Relaxed structures from a DFT study of a neutral Pb atom on Si's site in clean Si(001)-2×1, with its top layer of Ge

They can include metastable forms and reference structures, such as a clean host or a free molecule. Learned potentials proposed many of the starting structures, and made any amorphous part.

A slab (Ge16H32PbSi207), relaxed in r2SCAN+rVV10 with the first 64 atoms held:
256
Lattice="15.3748 0 0 0 15.3748 0 0 0 32.5" pbc="T T F"
H 1.133 1.922 6
H 2.711 1.922 6
H 4.977 1.922 6
H 6.554 1.922 6
H 8.82 1.922 6
H 10.398 1.922 6
H 12.664 1.922 6
H 14.242 1.922 6
H 1.133 5.766 6
H 2.711 5.766 6
H 4.977 5.766 6
H 6.554 5.766 6
H 8.82 5.766 6
H 10.398 5.766 6
H 12.664 5.766 6
H 14.242 5.766 6
H 1.133 9.609 6
H 2.711 9.609 6
H 4.977 9.609 6
H 6.554 9.609 6
H 8.82 9.609 6
H 10.398 9.609 6
H 12.664 9.609 6
H 14.242 9.609 6
H 1.133 13.453 6
H 2.711 13.453 6
H 4.977 13.453 6
H 6.554 13.453 6
H 8.82 13.453 6
H 10.398 13.453 6
H 12.664 13.453 6
H 14.242 13.453 6
Si 0 1.922 6.968
Si 3.844 1.922 6.968
Si 7.687 1.922 6.968
Si 11.531 1.922 6.968
Si 0 5.766 6.968
Si 3.844 5.766 6.968
Si 7.687 5.766 6.968
Si 11.531 5.766 6.968
Si 0 9.609 6.968
Si 3.844 9.609 6.968
Si 7.687 9.609 6.968
Si 11.531 9.609 6.968
Si 0 13.453 6.968
Si 3.844 13.453 6.968
Si 7.687 13.453 6.968
Si 11.531 13.453 6.968
Si 0 0 8.327
Si 3.844 0 8.327
Si 7.687 0 8.327
Si 11.531 0 8.327
Si 0 3.844 8.327
Si 3.844 3.844 8.327
Si 7.687 3.844 8.327
Si 11.531 3.844 8.327
Si 0 7.687 8.327
Si 3.844 7.687 8.327
Si 7.687 7.687 8.327
Si 11.531 7.687 8.327
Si 0 11.531 8.327
Si 3.844 11.531 8.327
Si 7.687 11.531 8.327
Si 11.531 11.531 8.327
Si 1.922 0 9.682
Si 5.766 0 9.687
Si 9.609 0 9.682
Si 13.453 0.002 9.686
Si 1.922 3.844 9.682
Si 5.765 3.844 9.687
Si 9.609 3.844 9.682
Si 13.453 3.844 9.687
Si 1.922 7.687 9.682
Si 5.766 7.687 9.687
Si 9.609 7.687 9.682
Si 13.453 7.687 9.687
Si 1.922 11.531 9.682
Si 5.765 11.531 9.687
Si 9.609 11.531 9.682
Si 13.453 11.529 9.686
Si 1.922 1.922 11.039
Si 5.766 1.922 11.047
Si 9.609 1.922 11.039
Si 13.453 1.923 11.049
Si 1.922 5.766 11.039
Si 5.766 5.766 11.048
Si 9.609 5.766 11.039
Si 13.453 5.766 11.048
Si 1.922 9.609 11.039
Si 5.766 9.609 11.047
Si 9.609 9.609 11.039
Si 13.453 9.608 11.049
Si 1.922 13.453 11.038
Si 5.766 13.453 11.046
Si 9.609 13.453 11.038
Si 13.453 13.453 11.041
Si 0.006 1.922 12.403
Si 3.839 1.923 12.402
Si 7.692 1.922 12.402
Si 11.525 1.923 12.403
Si 0.005 5.765 12.402
Si 3.838 5.766 12.402
Si 7.693 5.765 12.402
Si 11.526 5.766 12.402
Si 0.006 9.608 12.403
Si 3.839 9.609 12.402
Si 7.692 9.608 12.402
Si 11.525 9.609 12.403
Si 0.002 13.452 12.397
Si 3.839 13.453 12.401
Si 7.692 13.453 12.401
Si 11.529 13.454 12.397
Si 3.833 0.001 13.76
Si 7.691 -0.001 13.76
Si 0.013 3.845 13.763
Si 3.839 3.844 13.762
Si 7.699 3.843 13.762
Si 11.525 3.846 13.763
Si 0.006 7.685 13.763
Si 3.832 7.688 13.762
Si 7.692 7.687 13.762
Si 11.518 7.687 13.763
Si 0.009 11.533 13.757
Si 3.84 11.532 13.76
Si 7.698 11.531 13.76
Si 11.529 11.534 13.757
Si 0.002 15.372 13.757
Si 11.522 15.373 13.757
Si 5.762 0.001 15.104
Si 13.449 0.003 15.103
Si 1.927 3.844 15.14
Si 5.77 3.843 15.104
Si 9.612 3.845 15.14
Si 13.457 3.845 15.104
Si 1.919 7.686 15.141
Si 5.761 7.688 15.104
Si 9.604 7.687 15.14
Si 13.448 7.686 15.104
Si 1.924 11.536 15.131
Si 5.769 11.53 15.104
Si 9.616 11.537 15.13
Si 13.457 11.528 15.103
Si 1.915 15.368 15.13
Si 9.607 15.37 15.131
Si 13.453 13.453 16.449
Si 1.914 1.912 16.493
Si 5.766 1.923 16.457
Si 9.616 1.914 16.495
Si 13.453 1.925 16.458
Si 1.927 5.765 16.512
Si 5.766 5.766 16.455
Si 9.604 5.766 16.512
Si 13.453 5.766 16.457
Si 1.916 9.617 16.495
Si 5.765 9.609 16.457
Si 9.617 9.619 16.493
Si 13.453 9.606 16.458
Si 1.928 13.452 16.504
Si 5.766 13.453 16.456
Si 9.603 13.454 16.505
Si 3.856 1.907 17.825
Si 7.674 1.914 17.829
Si 11.555 1.923 17.841
Si 15.35 1.926 17.841
Si 3.878 5.765 17.849
Si 7.653 5.767 17.849
Si 11.555 5.766 17.841
Si 15.35 5.765 17.841
Si 3.857 9.617 17.829
Si 7.675 9.624 17.825
Si 11.556 9.605 17.841
Si 15.351 9.608 17.841
Si 3.875 13.452 17.847
Si 7.656 13.453 17.847
Si 11.554 13.455 17.829
Si 15.352 13.451 17.829
Si 3.911 0.001 19.208
Si 7.658 0.003 19.206
Si 3.848 3.821 19.182
Si 7.64 3.828 19.191
Si 11.546 3.847 19.203
Si 15.316 3.848 19.206
Si 3.891 7.703 19.191
Si 7.683 7.71 19.183
Si 11.589 7.683 19.206
Si 15.359 7.684 19.203
Si 3.873 11.528 19.206
Si 7.62 11.531 19.208
Si 11.553 11.536 19.187
Si 15.316 11.534 19.192
Si 11.59 15.372 19.192
Si 15.353 15.37 19.187
Si 9.63 0.004 20.466
Si 1.9 3.848 20.489
Si 9.584 3.857 20.492
Si 1.946 7.675 20.492
Si 9.631 7.683 20.489
Si 1.901 11.528 20.467
Si 9.589 11.536 20.464
Si 1.942 15.371 20.463
Si 5.736 3.7 20.572
Si 13.425 3.843 20.64
Si 13.481 7.688 20.64
Si 5.795 7.831 20.572
Si 13.427 11.542 20.624
Si 13.479 15.364 20.624
Si 5.739 11.542 20.669
Si 5.792 15.364 20.669
Si 1.909 1.914 21.806
Si 9.61 1.923 21.812
Si 1.922 9.609 21.812
Si 9.622 9.617 21.806
Si 1.923 13.451 21.806
Si 9.609 13.456 21.806
Si 1.883 5.76 21.859
Si 9.648 5.772 21.86
Si 13.449 1.905 22.006
Si 13.453 5.766 22.033
Si 13.458 9.625 22.006
Si 13.453 13.453 22.028
Si 5.764 1.893 22.074
Si 5.767 9.638 22.074
Si 5.766 13.453 22.051
Pb 5.765 5.765 22.179
Si 3.733 1.825 23.323
Si 11.469 1.789 23.284
Si 0.05 2.022 23.29
Si 7.785 2.048 23.334
Si 0.028 5.617 23.329
Si 11.503 5.913 23.329
Si 3.746 9.483 23.335
Si 11.482 9.508 23.29
Si 0.063 9.741 23.284
Si 7.798 9.705 23.323
Si 0.072 13.312 23.3
Si 7.767 13.308 23.313
Si 3.764 13.597 23.313
Si 11.46 13.593 23.3
Si 7.976 5.603 23.539
Si 3.554 5.927 23.538
Ge 2.893 11.548 24.116
Ge 10.605 11.545 24.116
Ge 0.927 15.36 24.118
Ge 8.638 15.357 24.116
Ge 2.769 3.816 24.22
Ge 10.679 3.839 24.153
Ge 0.852 7.691 24.153
Ge 8.761 7.714 24.221
Ge 3.302 0.012 24.923
Ge 11.019 0.009 24.911
Ge 0.379 3.793 24.934
Ge 11.15 7.738 24.934
Ge 0.513 11.521 24.911
Ge 8.229 11.518 24.923
Ge 8.351 3.744 25.046
Ge 3.181 7.785 25.046

A slab (Ge16H32PbSi207), relaxed in r2SCAN+rVV10 with the first 64 atoms held:
256
Lattice="15.3748 0 0 0 15.3748 0 0 0 32.5" pbc="T T F"
H 1.133 1.922 6
H 2.711 1.922 6
H 4.977 1.922 6
H 6.554 1.922 6
H 8.82 1.922 6
H 10.398 1.922 6
H 12.664 1.922 6
H 14.242 1.922 6
H 1.133 5.766 6
H 2.711 5.766 6
H 4.977 5.766 6
H 6.554 5.766 6
H 8.82 5.766 6
H 10.398 5.766 6
H 12.664 5.766 6
H 14.242 5.766 6
H 1.133 9.609 6
H 2.711 9.609 6
H 4.977 9.609 6
H 6.554 9.609 6
H 8.82 9.609 6
H 10.398 9.609 6
H 12.664 9.609 6
H 14.242 9.609 6
H 1.133 13.453 6
H 2.711 13.453 6
H 4.977 13.453 6
H 6.554 13.453 6
H 8.82 13.453 6
H 10.398 13.453 6
H 12.664 13.453 6
H 14.242 13.453 6
Si 0 1.922 6.968
Si 3.844 1.922 6.968
Si 7.687 1.922 6.968
Si 11.531 1.922 6.968
Si 0 5.766 6.968
Si 3.844 5.766 6.968
Si 7.687 5.766 6.968
Si 11.531 5.766 6.968
Si 0 9.609 6.968
Si 3.844 9.609 6.968
Si 7.687 9.609 6.968
Si 11.531 9.609 6.968
Si 0 13.453 6.968
Si 3.844 13.453 6.968
Si 7.687 13.453 6.968
Si 11.531 13.453 6.968
Si 0 0 8.327
Si 3.844 0 8.327
Si 7.687 0 8.327
Si 11.531 0 8.327
Si 0 3.844 8.327
Si 3.844 3.844 8.327
Si 7.687 3.844 8.327
Si 11.531 3.844 8.327
Si 0 7.687 8.327
Si 3.844 7.687 8.327
Si 7.687 7.687 8.327
Si 11.531 7.687 8.327
Si 0 11.531 8.327
Si 3.844 11.531 8.327
Si 7.687 11.531 8.327
Si 11.531 11.531 8.327
Si 1.922 0 9.682
Si 5.765 0.001 9.687
Si 9.609 0 9.682
Si 13.453 0.002 9.686
Si 1.922 3.844 9.682
Si 5.766 3.844 9.687
Si 9.609 3.844 9.682
Si 13.453 3.844 9.687
Si 1.922 7.687 9.682
Si 5.765 7.687 9.687
Si 9.609 7.687 9.682
Si 13.453 7.687 9.687
Si 1.922 11.531 9.682
Si 5.766 11.531 9.687
Si 9.609 11.531 9.682
Si 13.453 11.529 9.686
Si 1.922 1.922 11.039
Si 5.766 1.922 11.047
Si 9.609 1.922 11.038
Si 13.453 1.923 11.049
Si 1.922 5.765 11.039
Si 5.766 5.766 11.048
Si 9.609 5.766 11.039
Si 13.453 5.766 11.048
Si 1.922 9.609 11.038
Si 5.766 9.609 11.047
Si 9.609 9.609 11.039
Si 13.453 9.608 11.049
Si 1.922 13.453 11.038
Si 5.766 13.453 11.046
Si 9.609 13.453 11.038
Si 13.453 13.453 11.041
Si 0.006 1.923 12.403
Si 3.839 1.923 12.402
Si 7.693 1.922 12.402
Si 11.525 1.923 12.403
Si 0.005 5.765 12.402
Si 3.839 5.766 12.402
Si 7.693 5.765 12.402
Si 11.526 5.766 12.402
Si 0.006 9.608 12.403
Si 3.839 9.609 12.402
Si 7.692 9.609 12.402
Si 11.525 9.608 12.403
Si 0.001 13.453 12.397
Si 3.839 13.453 12.401
Si 7.692 13.453 12.401
Si 11.53 13.453 12.397
Si 3.84 0 13.76
Si 7.698 0 13.76
Si 0.006 3.845 13.763
Si 3.832 3.844 13.762
Si 7.692 3.843 13.762
Si 11.518 3.845 13.762
Si 0.013 7.686 13.762
Si 3.839 7.688 13.762
Si 7.699 7.687 13.761
Si 11.525 7.686 13.763
Si 0.002 11.533 13.757
Si 3.833 11.531 13.76
Si 7.691 11.531 13.76
Si 11.522 11.534 13.757
Si 0.009 15.372 13.757
Si 11.529 15.372 13.757
Si 5.77 0.001 15.104
Si 13.457 0.003 15.103
Si 1.92 3.845 15.14
Si 5.761 3.843 15.104
Si 9.604 3.844 15.14
Si 13.448 3.845 15.104
Si 1.927 7.687 15.14
Si 5.77 7.688 15.104
Si 9.612 7.686 15.14
Si 13.458 7.686 15.104
Si 1.915 11.537 15.13
Si 5.761 11.531 15.104
Si 9.607 11.536 15.131
Si 13.448 11.528 15.103
Si 1.924 15.37 15.131
Si 9.616 15.368 15.13
Si 13.453 13.453 16.449
Si 1.916 1.914 16.495
Si 5.765 1.923 16.457
Si 9.617 1.912 16.493
Si 13.453 1.925 16.458
Si 1.927 5.766 16.512
Si 5.765 5.766 16.456
Si 9.604 5.765 16.512
Si 13.453 5.766 16.457
Si 1.914 9.619 16.493
Si 5.766 9.609 16.457
Si 9.616 9.617 16.495
Si 13.453 9.606 16.458
Si 1.928 13.454 16.504
Si 5.765 13.453 16.456
Si 9.603 13.452 16.504
Si 3.857 1.914 17.829
Si 7.675 1.908 17.825
Si 11.556 1.925 17.841
Si 15.351 1.924 17.841
Si 3.877 5.766 17.849
Si 7.654 5.765 17.848
Si 11.556 5.764 17.841
Si 15.35 5.766 17.841
Si 3.856 9.623 17.825
Si 7.674 9.617 17.829
Si 11.555 9.607 17.841
Si 15.35 9.606 17.841
Si 3.875 13.453 17.847
Si 7.656 13.453 17.847
Si 11.554 13.45 17.829
Si 15.352 13.456 17.829
Si 3.873 0.003 19.206
Si 7.619 0 19.208
Si 3.891 3.828 19.19
Si 7.683 3.822 19.182
Si 11.589 3.848 19.206
Si 15.359 3.847 19.203
Si 3.848 7.71 19.183
Si 7.64 7.703 19.191
Si 11.546 7.683 19.203
Si 15.317 7.683 19.206
Si 3.912 11.531 19.208
Si 7.658 11.528 19.205
Si 11.59 11.534 19.192
Si 15.353 11.536 19.187
Si 11.553 15.369 19.187
Si 15.316 15.372 19.192
Si 1.901 0.006 20.467
Si 9.631 3.848 20.489
Si 1.946 3.858 20.492
Si 1.9 7.685 20.49
Si 9.585 7.674 20.492
Si 1.942 11.537 20.463
Si 9.63 11.526 20.466
Si 9.589 15.369 20.464
Si 5.795 3.7 20.572
Si 13.481 3.843 20.64
Si 13.425 7.687 20.64
Si 5.736 7.831 20.572
Si 13.479 11.542 20.624
Si 13.427 15.363 20.624
Si 5.792 11.543 20.669
Si 5.739 15.363 20.67
Si 1.921 1.926 21.812
Si 9.622 1.913 21.806
Si 1.909 9.62 21.807
Si 9.61 9.607 21.811
Si 9.609 13.449 21.806
Si 1.923 13.457 21.806
Si 1.884 5.773 21.859
Si 9.648 5.759 21.86
Si 13.458 1.905 22.006
Si 13.453 5.765 22.033
Si 13.448 9.625 22.007
Si 13.453 13.452 22.028
Si 5.767 1.893 22.074
Si 5.764 9.638 22.074
Si 5.765 13.453 22.051
Pb 5.766 5.765 22.179
Si 0.062 1.787 23.284
Si 7.798 1.826 23.322
Si 3.746 2.048 23.334
Si 11.482 2.023 23.289
Si 11.503 5.618 23.33
Si 0.029 5.911 23.328
Si 0.048 9.506 23.29
Si 7.786 9.483 23.333
Si 3.733 9.705 23.323
Si 11.469 9.741 23.283
Si 3.765 13.308 23.314
Si 11.459 13.312 23.301
Si 0.073 13.59 23.3
Si 7.767 13.597 23.314
Si 3.555 5.602 23.539
Si 7.976 5.929 23.54
Ge 0.925 11.542 24.119
Ge 8.638 11.549 24.117
Ge 2.893 15.356 24.114
Ge 10.604 15.361 24.115
Ge 0.852 3.836 24.154
Ge 8.761 3.817 24.221
Ge 2.77 7.713 24.219
Ge 10.679 7.692 24.153
Ge 0.514 0.007 24.911
Ge 8.229 0.014 24.922
Ge 11.151 3.793 24.933
Ge 0.381 7.735 24.933
Ge 3.302 11.517 24.924
Ge 11.02 11.521 24.912
Ge 3.181 3.744 25.047
Ge 8.351 7.788 25.046

A slab (Ge16H32PbSi207), relaxed in r2SCAN+rVV10 with the first 64 atoms held:
256
Lattice="15.3748 0 0 0 15.3748 0 0 0 32.5" pbc="T T F"
H 1.133 1.922 6
H 2.711 1.922 6
H 4.977 1.922 6
H 6.554 1.922 6
H 8.82 1.922 6
H 10.398 1.922 6
H 12.664 1.922 6
H 14.242 1.922 6
H 1.133 5.766 6
H 2.711 5.766 6
H 4.977 5.766 6
H 6.554 5.766 6
H 8.82 5.766 6
H 10.398 5.766 6
H 12.664 5.766 6
H 14.242 5.766 6
H 1.133 9.609 6
H 2.711 9.609 6
H 4.977 9.609 6
H 6.554 9.609 6
H 8.82 9.609 6
H 10.398 9.609 6
H 12.664 9.609 6
H 14.242 9.609 6
H 1.133 13.453 6
H 2.711 13.453 6
H 4.977 13.453 6
H 6.554 13.453 6
H 8.82 13.453 6
H 10.398 13.453 6
H 12.664 13.453 6
H 14.242 13.453 6
Si 0 1.922 6.968
Si 3.844 1.922 6.968
Si 7.687 1.922 6.968
Si 11.531 1.922 6.968
Si 0 5.766 6.968
Si 3.844 5.766 6.968
Si 7.687 5.766 6.968
Si 11.531 5.766 6.968
Si 0 9.609 6.968
Si 3.844 9.609 6.968
Si 7.687 9.609 6.968
Si 11.531 9.609 6.968
Si 0 13.453 6.968
Si 3.844 13.453 6.968
Si 7.687 13.453 6.968
Si 11.531 13.453 6.968
Si 0 0 8.327
Si 3.844 0 8.327
Si 7.687 0 8.327
Si 11.531 0 8.327
Si 0 3.844 8.327
Si 3.844 3.844 8.327
Si 7.687 3.844 8.327
Si 11.531 3.844 8.327
Si 0 7.687 8.327
Si 3.844 7.687 8.327
Si 7.687 7.687 8.327
Si 11.531 7.687 8.327
Si 0 11.531 8.327
Si 3.844 11.531 8.327
Si 7.687 11.531 8.327
Si 11.531 11.531 8.327
Si 1.922 0.002 9.68
Si 5.765 0 9.688
Si 9.609 0 9.681
Si 13.453 0 9.688
Si 1.922 3.844 9.681
Si 5.765 3.844 9.687
Si 9.609 3.844 9.682
Si 13.453 3.844 9.687
Si 1.922 7.687 9.681
Si 5.766 7.687 9.687
Si 9.609 7.687 9.682
Si 13.453 7.687 9.687
Si 1.921 11.529 9.68
Si 5.765 11.531 9.688
Si 9.609 11.531 9.681
Si 13.453 11.531 9.688
Si 1.922 1.924 11.036
Si 5.765 1.922 11.048
Si 9.609 1.922 11.038
Si 13.453 1.922 11.048
Si 1.922 5.766 11.037
Si 5.765 5.766 11.049
Si 9.609 5.766 11.038
Si 13.453 5.765 11.049
Si 1.922 9.607 11.037
Si 5.765 9.609 11.048
Si 9.609 9.609 11.038
Si 13.454 9.609 11.048
Si 1.922 13.453 11.031
Si 5.765 13.453 11.049
Si 9.609 13.453 11.036
Si 13.454 13.453 11.049
Si 0.007 1.923 12.401
Si 3.837 1.924 12.402
Si 7.693 1.921 12.402
Si 11.525 1.923 12.402
Si 0.008 5.765 12.402
Si 3.836 5.766 12.402
Si 7.694 5.765 12.403
Si 11.525 5.766 12.402
Si 0.007 9.607 12.402
Si 3.836 9.608 12.401
Si 7.693 9.608 12.402
Si 11.525 9.61 12.402
Si 0.011 13.454 12.398
Si 3.832 13.452 12.398
Si 7.694 13.452 12.401
Si 11.524 13.454 12.401
Si 0.011 0.001 13.757
Si 3.823 -0.001 13.756
Si 7.693 -0.001 13.76
Si 11.517 0.001 13.76
Si 0.014 3.844 13.762
Si 3.835 3.846 13.763
Si 7.699 3.843 13.761
Si 11.525 3.844 13.762
Si 0.008 7.685 13.763
Si 3.83 7.687 13.762
Si 7.693 7.687 13.762
Si 11.519 7.688 13.761
Si 0.02 11.532 13.756
Si 3.833 11.53 13.757
Si 7.701 11.53 13.76
Si 11.526 11.532 13.76
Si 1.917 0.003 15.145
Si 9.604 0.001 15.14
Si 13.453 0 15.092
Si 1.925 3.844 15.145
Si 5.768 3.843 15.1
Si 9.613 3.842 15.141
Si 13.458 3.845 15.101
Si 1.919 7.687 15.145
Si 5.76 7.686 15.101
Si 9.606 7.689 15.141
Si 13.45 7.688 15.1
Si 1.927 11.528 15.145
Si 5.765 11.531 15.092
Si 9.614 11.53 15.14
Si 13.465 11.539 15.089
Si 5.753 15.366 15.089
Si 5.751 1.911 16.436
Si 13.457 1.918 16.445
Si 5.762 9.613 16.445
Si 13.468 9.62 16.436
Si 5.759 13.448 16.444
Si 13.459 13.458 16.444
Si 1.918 1.926 16.518
Si 9.606 1.922 16.511
Si 1.922 5.766 16.514
Si 5.765 5.764 16.455
Si 9.609 5.766 16.506
Si 13.453 5.767 16.455
Si 1.926 9.605 16.518
Si 9.613 9.609 16.511
Si 1.922 13.453 16.509
Si 9.609 13.453 16.506
Si 3.874 1.918 17.845
Si 7.637 1.905 17.821
Si 11.567 1.914 17.832
Si 15.337 1.931 17.847
Si 3.874 5.76 17.846
Si 7.662 5.764 17.841
Si 11.557 5.767 17.841
Si 15.344 5.771 17.846
Si 3.881 9.601 17.847
Si 7.651 9.617 17.832
Si 11.582 9.626 17.821
Si 15.345 9.614 17.845
Si 3.872 13.449 17.839
Si 7.651 13.445 17.828
Si 11.567 13.461 17.828
Si 15.347 13.457 17.839
Si 15.344 0.004 19.2
Si 3.871 3.84 19.209
Si 7.579 3.826 19.176
Si 11.566 3.837 19.191
Si 15.293 3.855 19.211
Si 3.925 7.676 19.211
Si 7.652 7.694 19.191
Si 11.639 7.705 19.176
Si 15.347 7.691 19.208
Si 3.874 11.527 19.2
Si 7.627 11.533 19.201
Si 11.571 11.544 19.187
Si 15.311 11.537 19.203
Si 3.908 15.369 19.203
Si 7.648 15.361 19.188
Si 11.591 15.373 19.201
Si 9.558 3.664 20.368
Si 9.66 7.866 20.367
Si 1.942 0.001 20.465
Si 1.892 3.84 20.462
Si 1.951 7.692 20.463
Si 1.902 11.531 20.465
Si 9.604 11.567 20.452
Si 9.614 15.338 20.453
Si 13.474 0.006 20.649
Si 5.744 11.525 20.649
Si 5.736 3.838 20.675
Si 13.414 3.858 20.677
Si 5.804 7.673 20.677
Si 13.482 7.693 20.675
Si 13.429 11.542 20.65
Si 5.789 15.364 20.65
Si 9.601 1.849 21.795
Si 1.917 1.922 21.81
Si 1.922 5.766 21.79
Si 1.926 9.611 21.81
Si 9.617 9.681 21.794
Si 1.922 13.453 21.805
Si 9.609 13.452 21.817
Pb 9.609 5.765 21.907
Si 5.769 1.906 22.048
Si 13.446 1.926 22.043
Si 5.772 9.605 22.043
Si 13.45 9.626 22.048
Si 5.769 13.442 22.045
Si 13.449 13.464 22.045
Si 5.744 5.754 22.095
Si 13.474 5.777 22.095
Si 3.765 1.788 23.311
Si 11.428 1.864 23.269
Si 7.773 2.009 23.306
Si 0.07 2.053 23.312
Si 0.112 5.637 23.304
Si 3.731 5.894 23.304
Si 3.773 9.477 23.312
Si 11.445 9.523 23.306
Si 0.079 9.742 23.311
Si 7.79 9.668 23.269
Si 0.078 13.328 23.305
Si 7.763 13.275 23.32
Si 3.766 13.577 23.305
Si 11.455 13.631 23.32
Si 7.534 5.587 23.646
Si 11.684 5.945 23.645
Ge 0.936 0.003 24.119
Ge 2.894 3.835 24.123
Ge 0.949 7.695 24.123
Ge 2.908 11.527 24.119
Ge 10.587 11.577 24.113
Ge 8.631 15.329 24.114
Ge 10.666 3.92 24.211
Ge 8.552 7.612 24.212
Ge 11.005 0.067 24.911
Ge 0.521 3.844 24.924
Ge 3.322 7.686 24.924
Ge 0.529 11.536 24.919
Ge 8.212 11.464 24.911
Ge 3.315 15.369 24.919
Ge 8.251 3.708 25.029
Ge 10.968 7.824 25.029
